Calculated properties

Mg4Se3S (space group Pmn21), (010) surface, ending in Mg2SeS over Mg2Se2; r²SCAN+rVV10; surface energy per unit area 0.6 J/m^2
α-sodium metathioantimonite(010) surface, outermost layer Na, subsurface Sb; r²SCAN; surface energy per unit area 0.2 J/m^2
NOZr3(10-10) surface (space group R-3, rhombohedral), outermost layer NOZr3, subsurface NOZr3; r²SCAN; surface energy per unit area 2.1 J/m^2
Al4Y5(100) surface (space group C2/m, monoclinic), outermost layer Y, subsurface Al; r²SCAN; surface energy per unit area 1.1 J/m^2
CaIn2Ni(100) surface (space group Cmcm, orthorhombic), outermost layer CaIn2Ni, subsurface CaIn2Ni; r²SCAN; surface energy per unit area 1.1 J/m^2
CaCu5-type Cu5La(10-11) surface (space group P6/mmm, hexagonal), outermost layer a half layer of Cu, subsurface Cu and LaCu2; r²SCAN; surface energy per unit area 1.4 J/m^2
CuF12Pt2(001) surface (space group P-1, triclinic), outermost layer F, subsurface F, F and Pt; r²SCAN+rVV10 (remark: The work function lies outside the usual range, so it may be wrong); surface energy per unit area 0.2 J/m^2
LaAsS (space group Pnma), (101) surface, ending in S (out of LaS) over La (out of LaS) and 2 As; r²SCAN; surface energy per unit area 0.9 J/m^2
NiRuY2(001) surface (space group P4/mmm, tetragonal), outermost layer a half layer of Ni, subsurface Y; r²SCAN; surface energy per unit area 1.5 J/m^2
Ag2Na(110) surface (space group Fd-3m, cubic), outermost layer a half layer of Ag, subsurface NaAg; r²SCAN; surface energy per unit area 0.8 J/m^2
Te8V5(20-1) surface (space group C2/m, monoclinic), outermost layer a half layer of V, subsurface Te; r²SCAN+rVV10; surface energy per unit area 0.6 J/m^2
Cl2La3Si3(001) surface (space group C2/m, monoclinic), outermost layer Si, subsurface Cl; r²SCAN+rVV10; surface energy per unit area 0.8 J/m^2
BaMgNa2O8P2(01-12) surface (space group P-3, trigonal), outermost layer O, subsurface NaO; r²SCAN; surface energy per unit area 0.8 J/m^2
CsO6UV(001) surface (space group P21/c, monoclinic), outermost layer O, subsurface O and U; r²SCAN; surface energy per unit area 0.6 J/m^2
CrSbSe3 (chromium antimony triselenide) (space group Pnma, orthorhombic), (101) facet, outermost layer Sb, subsurface a half layer of Se and Se; r²SCAN+rVV10; surface energy per unit area 0.5 J/m^2
Ti2Rh6B (space group Fm-3m), (111) surface, ending in TiRh3 over B; r²SCAN; surface energy per unit area 2.5 J/m^2